Computed values

| Formula | Symmetry | Theory | Remark | Highest Γ-point phonon frequency [cm^-1] |
|---|---|---|---|---|
| Ca₃NbSn₂O₉ | #164 | HSE06 | doubtful: the run may have ended in a false, metastable or unconverged electronic or spin state; without LO-TO splitting | 866 |
| Mg₃BN₃ | #176 | AM05 | without LO-TO splitting | 1014 |